## cubic BaSn6Sr (Fm-3m, #225)
PET-MAD-S 1.6 (machine-learned potential) results
remark: without LO-TO splitting
highest zone-center phonon: 143 cm-1

## Ge3Sn (P3m1)
LDA results
remark: without LO-TO splitting
highest zone-center phonon: 272 cm-1

## B1 calcium telluride, at 0.5 GPa
r2SCAN+D4 results
remark: without LO-TO splitting
highest zone-center phonon: 166 cm-1

## marcasite-type RuAs2 (Pnnm)
PBEsol results
remark: without LO-TO splitting
highest zone-center phonon: 305 cm-1

## SnSi5Ge6 (C2)
PET-OMAD-S (machine-learned potential) results
remark: without LO-TO splitting
highest zone-center phonon: 393 cm-1

## rock-salt hafnium carbide
r2SCAN results
remark: without LO-TO splitting
highest zone-center phonon: 420 cm-1

## orthorhombic AgCoZr2 (Amm2, #38)
PET-OMat-S (machine-learned potential) results
remark: without LO-TO splitting
highest zone-center phonon: 197 cm-1

## RbCaCl3 (Pm-3m)
LDA results
remark: without LO-TO splitting
highest zone-center phonon: 317 cm-1

## orthorhombic lutetium tantalate (Pnc2, #30)
SevenNet-l3i5 (machine-learned potential) results
remark: without LO-TO splitting
highest zone-center phonon: 801 cm-1

## cubic lanthanum hexaboride (Pm-3m, #221)
PBEsol results
remark: without LO-TO splitting
highest zone-center phonon: 1294 cm-1
experiment: highest zone-centre phonon = 1256 cm⁻¹ (single crystal, A1g mode, highest of the Raman-active modes, Raman scattering)

## rhombohedral Hf8O13 (R-3, #148)
MACE-MPA-0 (machine-learned potential) results
remark: without LO-TO splitting
highest zone-center phonon: 598 cm-1

## cubic BaNb2O6Sr (Fm-3m, #225)
SevenNet-0 (machine-learned potential) results
remark: without LO-TO splitting
highest zone-center phonon: 716 cm-1